First-principles data

B2GP-PLYP-D3(BJ)//ωB97X-D3(BJ) predicts that cleavage of the CH<sub>3</sub>CFCF<sub>3</sub>–F bond in gas-phase CF<sub>3</sub>CF<sub>2</sub>CH<sub>3</sub> (parent molecule: 1,1,1,2,2-pentafluoropropane) (remark: not checked against measurements) has a bond dissociation energy (BDE) at 0 K of 4.97 eV.
CCSD(T)//ωB97X-D3(BJ) predicts that cleavage of the SnI<sub>2</sub>–Cl bond in gas-phase SnClI<sub>2</sub> (remark: not checked against measurements) has a bond dissociation energy (BDE) at 0 K of 2.05 eV.
PBE0-D3(BJ)//ωB97X-D3(BJ) gives the gas-phase dissociation 1-C6H12 → CH2CHCH2CH2 + C2H5 (parent molecule: 1-hexene) (remark: not checked against measurements) a bond dissociation energy (BDE) at 0 K of 3.58 eV.
CCSD(T)//ωB97X-D3(BJ) predicts that homolytic cleavage of the Sr–H bond in gaseous SrH (remark: not checked against measurements) has a bond dissociation energy (BDE) at 0 K of 1.63 eV.
CCSD(T)//ωB97X-D3(BJ) gives the gas-phase dissociation BHEt → BEt + H (remark: not checked against measurements) a bond dissociation energy (BDE) at 0 K of 3.10 eV.
r2SCAN-D4//ωB97X-D3(BJ) predicts that the gas-phase dissociation MoCl2(NCMe)2 → MoCl(NCMe)2 + Cl (NCMe: acetonitrile) (remark: not checked against measurements) has a bond dissociation energy (BDE) at 0 K of 4.55 eV.
ωB97M-V//ωB97X-D3(BJ) gives the gas-phase dissociation GaMe3(OMe2) → GaMe2(OMe2) + CH3 (remark: not checked against measurements) a bond dissociation energy (BDE) at 0 K of 3.35 eV.
B2GP-PLYP-D3(BJ)//ωB97X-D3(BJ) gives the gas-phase dissociation GaMe(OH2) → Ga(OH2) + CH3 (remark: not checked against measurements) a bond dissociation energy (BDE) at 0 K of 2.64 eV.